DFT results

compound & symmetry & method & v$_t$ (polycrystal) [km/s] & θ$_D$^el [K] \\
\hline
NaGaVO4 & I-4 & PBEsol & 2.199 & 297.3 \\
LiCuGa$_2$Se$_2$S$_2$ & #5 & PET-OMat-S (machine-learned potential) & 2.537 & 304.3 \\
Ta$_3$NbPt & #8 & PET-OMat-S (machine-learned potential) & 2.050 & 263.6 \\
BaAu2HfSe3S & P1 & r2SCAN & 1.103 & 120.7 \\
Ag$_2$ZnSiS$_2$Te$_2$ & #42 & PBEsol & 1.783 & 206.3 \\
AuCuInGaTe$_2$Se$_2$ & #1 & PET-OMat-S (machine-learned potential) & 1.694 & 185.8 \\
RbGeH3 & P21/m & N12 & 1.577 & 194.4 \\
Sr$_2$As$_2$O$_2$Se$_3$ & #12 & PBEsol & 2.305 & 273.3 \\